First-principles data

## aluminum nitride (AlN), Ta incorporated on the Al sublattice (Ta<sub>Al</sub>), charge +1, spin 1/2, about Cs symmetry, nucleus: Al with 4 N at 1.87 to 1.91 Å, 3.03 Å from the atom with the most spin
PBEsol on HSE06 geometries results
remark: the sign means little, as η is near 1
²⁷Al quadrupolar coupling constant: 4.68 MHz